Compound	System	Method	r(Hf-O), bond formed, in the product geometry [Å]
OH-terminated α-cristobalite SiO₂(101), 4.9 single SiOH/nm²	reaction O-HfBr3* + H2O + H2O → O-HfBr2(OH)* + HBr + H2O (co-reactant's ligand exchange; following O-H* + HfBr4 → O-HfBr3* + HBr; the grafted Hf is bonded to one O and one OH of the surface), 1.63 nm² cell	r2SCAN+rVV10	1.98